Simulation summary

[r2SCAN with half a core hole] amorphous InGaZnO4, O atom (neighbours Ga at 1.89 Å (which has 4 O), Zn at 1.96 Å (4 O), Zn at 1.99 Å (4 O), Zn at 2.00 Å (4 O)), defect-free, quenched sample 6, 1 eV broadening, energy scale calibrated to ZnO's measured peak (remark: not checked against measurements; a learned potential made the glass): oxygen K-edge photoabsorption cross section at peak 1 of 2 = 1.41 Mb, absolute height of the 2nd of 2 peaks in the oxygen K-edge absorption spectrum = 0.60 Mb
[LAK with a full core hole on r2SCAN geometries] a-In–Ga–Zn–O with cation ratio In:Ga:Zn = 3:1:2, O atom (neighbours Zn at 1.97 Å (which has 4 O), Zn at 2.02 Å (4 O), In at 2.08 Å (5 O), Zn at 2.10 Å (5 O); 2.47 Å from the defect) at an O vacancy (charge +2; the missing O was bonded to 2 In and 2 Zn; nearest metals Zn at 2.1 Å, In at 2.4 Å, In at 2.5 Å, Zn at 2.5 Å and In at 3.2 Å), 1 eV broadening, energy scale calibrated to ZnO's measured peak (remark: not checked against measurements; a learned potential made the glass): oxygen K-edge photoabsorption cross section at peak 1 of 3 = 0.88 Mb, absolute height of the 2nd of 3 peaks in the oxygen K-edge absorption spectrum = 0.63 Mb, σ_peak (O K-edge XAS, peak 3 of 3) = 0.52 Mb